Computed values

C vacancy with added 3 H near the interface of nitrided SiO2 on the polar faces of 4H-SiC, 3.8 Å into the 4H-SiC from interface 1, the Si face, (0001), of 4H-SiC against nitrided SiO2 / HSE06 (remark: one site in one model; not checked against measurements) / passivation energy E<sub>pass</sub> vs. H<sub>2</sub> molecules at E<sub>F</sub> = E<sub>v</sub> + E<sub>g</sub>/2 of 4H-SiC (exothermic if negative) -0.61 eV